DFT results

formula  functional  remark  result
Tl/BeTe(001) interface  DFT (r2SCAN)  -  interfacial energy γ 0.17 J m-2
VSi₂/c-BN(110) interface  r2SCAN with HSE06 band edges  this method failed its lab check  barrier height ΦBn 3.09 eV; barrier height ΦBp 2.69 eV